DFT results

Crystal & Case & Theory & Remark & Activation barrier for diffusion [eV] \\
\hline
one additional C atom incorporated in an amorphous Ti35Si22N43 matrix & single configuration, highest saddle point along the easiest infinite (percolating) pathway, Si/Ti/Ti neighbours at 1.77/1.94/1.98 Å, no zero-point correction & RPBE on rescaled r2SCAN geometries & not checked against measurements; a most stable site has a host atom moved to another place, and a lower one may have been missed; for H in metallic glasses such barriers are mostly above the measured ones; a learned potential made the glass & 2.77 \\
an extra C atom in amorphous MoN & in one cell, at the highest saddle of the easiest endless path, with nearby atoms N 1.95, N 1.97, Mo 2.01, Mo 2.10, Mo 2.15 Å away, without zero-point energy & PBEsol on rescaled r2SCAN geometries & not checked against measurements; a most stable site has a host atom moved to another place, and a lower one may have been missed; for H in metallic glasses such barriers are mostly above the measured ones; a learned potential made the glass & 3.27 \\